Calculations on Ni substituting for W at the Σ9 (114)[1-10] symmetric tilt grain boundary in bcc W (one Ni atom per 0.21 nm² of GB area, tension normal to the GB at 0 K, lateral lattice parameters fixed, 34-site bicrystal, minimum width 4.5 Å, GB spacing 13 Å) with r2SCAN yield a mean lateral stress (at the highest normal stress, tension positive) of 17.9 GPa and a shear stress on the boundary plane (at the highest normal stress) of 0.0 GPa.

Calculations on bcc Mo Σ9(114)[11̄0] STGB (interstitial C at the boundary) (one C atom per 0.21 nm² of GB area, tension normal to the GB at 0 K, lateral lattice parameters fixed, 36-site bicrystal, minimum width 4.5 Å, GB spacing 14 Å) with r2SCAN yield a mean lateral stress (at the highest normal stress, tension positive) of 22.9 GPa and a shear stress on the boundary plane (at the highest normal stress) of 0.0 GPa.